Simulation summary

Crystal & Space group & Case & Theory & Remark & Result \\
\hline
bare ruthenium(0001) & - & MoCl5 adsorbed on a full inhibitor layer of bis(dimethylamino)dimethylsilane (bound by SiMe2(NMe2)2 → SiC6H17N2* + ½ H2; 1.9 per nm²), less one molecule per cell,, 1.57 nm² supercell, gas pressure 10 Pa & transition-state theory on r2SCAN+rVV10 & not checked against measurements; with estimated vibrations & log10 θ_mol,eq (fractional, non-reactive) at 400 °C 0.0 \\
first transition state in the aqueous cleavage of the Si-N bond of Si(NH2)2F-NHSiH3 (a cluster model of silicon nitride) by water & - & 4 further explicit waters, in pure water, associative path; at this point: Si-O forms & ωB97M-V/SMD//B3LYP-D4 & - & Wiberg bond index of the Si–N bond to the leaving group 0.78; q_IAO(central Si) 1.83 e; IAO-derived partial atomic charge on the N being displaced -1.19 e; Wiberg bond index (WBI) for the incipient Si–O bond 0.14 \\
rutile GeO2 & - & cobalt substitutional on germanium (CoGe), most favourable atomic arrangement for each defect charge & HSE06 & not checked against measurements & defect relaxation volume in charge state -1 at E_F = E_VBM -0.2 Å³; relaxation volume in charge state -1 with the Fermi level at the conduction band minimum -8.7 Å³; dΔE_f/dε for (001) in-plane biaxial strain (positive in tension), q = -1, ε_F = 0 at the VBM 8 meV/%; dE_f/dε (uniaxial stress ∥ [100], tensile ε > 0, q = -1, E_F = E_VBM) 2 meV/% \\
gas-phase diatomic ClF dissociating to Cl + F & - & - & B2GP-PLYP-D3(BJ)//ωB97X-D3(BJ) & not checked against measurements & BDE(0 K) 2.43 eV \\
GaN(0001), with three F for every four top Ga atoms & - & - & r2SCAN ΔSCF on r2SCAN+rVV10 geometries & its lab check passed, but had no case like this; the slab has an unscreened polarization field; its calibration, in a metal, may not carry over & interior Ga 2p3/2 BE (depth ≈ 6 Å, vs. E_vac, one-point calibration to experiment) 1124.13 eV \\
second transition state in the aqueous cleavage of the Si-O bond of SiF-O at a corner of the cage Si4O6, whose other corners bear H (a cluster model of SiO2) by OH⁻ & - & 3 further explicit waters, etchant at 1 mol/L, associative path; at this point: Si-O breaks & B3LYP-D4/C-PCM & - & length of the Si–O bond to the leaving group 2.209 Å; imaginary-mode frequency ν_i (magnitude) 168 cm-1 \\
α-quartz SiO2 & P3221 & Ir on Si's site, charge -3, spin 1, about C1 symmetry, nucleus: O with 1 Si at 1.69 Å and 1 Ir at 1.91 Å, part of the defect, 1.91 Å from the atom with the most spin & r2SCAN on HSE06 geometries & the ground state is unsure & ∫(ρ↑ − ρ↓) dV over the atom's Voronoi cell 0.214 electrons \\
the reaction AlH2Cl* → AlH2* + Cl* on Al-terminated RuAl(100) & - & - & optB88-vdW//rev-vdW-DF2 & the same calculation in rev-vdW-DF2 missed its lab check & forward activation barrier from the adsorbed reactant 0.49 eV; saddle-point energy with respect to the gaseous reactant -1.92 eV \\
GaInO4Zn & P2/m & interstitial oxygen (O_i), cation-ordered structure, total magnetic moment 1 μB for q = -1 and 0 μB for q = -2 & HISS & one charge is never the lowest (negative U) & mass-weighted displacement ΔQ between charge states -1 and -2 5.01 amu^½ Å; peak atomic displacement for the -1/-2 charge-state pair 0.58 Å \\
Ag_W in a-W4N & - & averaged over sites & RPBE on r2SCAN geometries & not checked against measurements; a learned potential made the glass; only 2 sites gave a value; sites were chosen for an easy hop of the host's atom & E_b(solute–V_W), neighbouring pair, positive for attraction 0.47 eV; vacancy-mediated migration barrier into an adjacent W vacancy 0.20 eV; excess activation energy of vacancy-mediated hopping over W's own (hop barrier difference less vacancy binding) -1.15 eV \\
the gas-phase dissociative ionization e⁻ + W(O)Me → WO⁺ + CH3 + 2 e⁻ & - & - & r2SCAN-D4//ωB97X-D3(BJ) & not checked against measurements & thermochemical threshold at 0 K 10.58 eV \\
fluorinated monoclinic HfO2(-111), with 18.3 F per nm² & - & Cl atom (bonded to Hf; one of 3 alike) of intact adsorbed HfCl4, coverage 0.76 per nm² & HSE06 ΔSCF on r2SCAN+rVV10 geometries & not checked against measurements; the surface is metastable, as it has a lower form; partly dissociated, with a bond stretched by over 18%; a bond of the surface opens & ΔE_B(Cl 2p3/2) relative to Hf-bonded Cl in HfCl4 gas -1.29 eV \\